Crystal	Space group	System	Functional	Remark	Result	experiment
Ge3Si3N8	C2	-	TASK	-	calculated smallest direct gap 4.517 eV	-
chromium molybdenum arsenide (CrMoAs2)	Pmc2_1	-	LAK	-	electronic density of states near the Fermi level (within about 0.2 eV) 0.642 states/eV per atom	-
intermetallic Mg2PdAl	P6_3/mmc	-	DFT-LDA	-	electronic density of states near the Fermi level (within about 0.2 eV) 0.306 states/eV per atom	-
intermetallic Ni2CuPb	Fm-3m	-	RPA@r2SCAN	-	formation energy from the elements 0.1 eV per atom	-
tellurium	P2_1	-	vdW-DF3-opt1	doubtful: it includes the strain energy of another functional's geometry	total energy with respect to the P41 structure 17.96 meV per atom	-
B2NP	Pmma	-	r2SCAN+D3(BJ)	-	formation energy from the elements -0.3 eV per atom	-
zirconium rhenium aluminum silicide (Zr3ReAl3Si2)	P-62m	-	M06-SX	-	calculated electronic band gap 0.0 eV	-
intermetallic BaMgIn3	I-4m2	P = 2 GPa	HSE06 hybrid DFT	-	calculated electronic band gap 0.0 eV	-
intermetallic Tm2PdPtBi2	P-4m2	-	DFT (PBEsol)	-	V/N 25 Å3/atom	-
intermetallic AgNi8In3	R3m	P = 7.5 GPa	r2SCAN meta-GGA	-	electronic density of states near the Fermi level (within about 0.4 eV) 0.977 states/eV per atom	-
chromium aluminum silicide (Cr6AlSi)	P4/mmm	-	r2SCAN-L	doubtful	formation energy from the elements -0.1 eV per atom	-
LaY3Ge2Mo2O16	C2	-1.5% equibiaxial strain in (010)	r2SCAN meta-GGA	-	V/N 12 Å3/atom	-
MnFe7	Fm-3m	-	DFT (PBEsol)	doubtful	formation energy from the elements 0.0 eV per atom	-
titanium palladium silicide (TiPdSi2)	P4/mmm	+2% equibiaxial strain in (001)	r2SCAN meta-GGA	doubtful	average band velocity magnitude at EF 4.515 10⁵ m/s	-
cubic silver phosphate	-	under uniaxial strain of -1.6% in the [001] direction	r2SCAN meta-GGA	-	onset energy of strong light absorption (abs. coeff. 10/μm) 4.134 eV; optical reflectance for 589 nm light 12.57 %; index of refraction n for 589 nm light 2.096; optical extinction coefficient at a wavelength of 589 nm 0.058; index of refraction n for 193 nm light 2.013; optical extinction coefficient at a wavelength of 193 nm 0.945	unstrained Ag3PO4 (cubic H2_1, P-43n): refractive index = 1.975 (at 589 nm)
NbPd2	Immm	-	WC	-	electronic density of states near the Fermi level (within about 0.2 eV) 0.610 states/eV per atom; average band velocity magnitude at EF 5.582 10⁵ m/s	-
chromium cobalt germanide (CrCo2Ge)	P4/mmm	P = 4 GPa	r2SCAN meta-GGA	-	V/N 11 Å3/atom	-
HgCdSTe	R3m	-	Stillinger-Weber (force field)	without LO-TO splitting	highest phonon wavenumber at q = 0 (without LO–TO splitting) 328 1/cm	-
silver hafnium tungsten oxide (Ag2HfWO6)	R3	-	HSE06 hybrid DFT	-	formation energy from the elements -2.0 eV per atom	-
Al2SSe2	Cc	under uniaxial strain of +1% in the [001] direction, other dimensions fixed	DFT (PBEsol)	-	calculated electronic band gap 2.5 eV	-
Ta5V2	R-3m	-	DFT (PBEsol)	-	V/N 16 Å3/atom	-
Cd4ZnSe3STe	C2	C2 configuration, 50% heteroatomic pairs	r2SCAN meta-GGA	-	effective mass of electrons 0.10 m₀	-
C3H6N8	P-1	at 4 GPa	rVV10	doubtful	hole conductivity effective mass (directional harmonic mean) 3.058 m₀	-
TeAsBr	P3m1	keeping the TeAsI lattice	PBEsol+D3(BJ)	-	effective mass of electrons 0.21 m₀	-
intermetallic MnPtNi4	C2/m	-	r2SCAN meta-GGA	doubtful: it includes the strain energy of another functional's geometry	formation energy from the elements -0.2 eV per atom	-
Zr6SiAs2	P-62m	-	WC	-	electronic density of states near the Fermi level (within about 0.2 eV) 0.361 states/eV per atom	-
intermetallic In8Al	I4/mmm	-	DFT (PBEsol)	-	calculated electronic band gap 0.0 eV	-
molybdenum silver chloride (MoAgCl6)	R-3	under uniaxial strain of +1% in the [1-100] direction	r2SCAN meta-GGA	-	net magnetic moment μ 0.1 μB per atom	-
PbGe2Cl6	C2/m	-	optB88-vdW	-	hole conductivity effective mass (directional harmonic mean) 2.623 m₀	-
barium vanadium oxide (BaV4O6)	P4/mmm	-	SevenNet-l3i5 (machine-learned potential)	-	minimum optical phonon frequency ω_min at the Γ point (imaginary modes negative) 79.48 1/cm	-
hafnium niobium vanadium nitride (Hf2NbVN4)	Cm	-	r2SCAN meta-GGA	-	calculated electronic band gap 0.0 eV	-
potassium copper gold iodide (K2CuAuI6)	I4/mmm	-	CAM-B3LYP	-	calculated electronic band gap 3.6 eV	-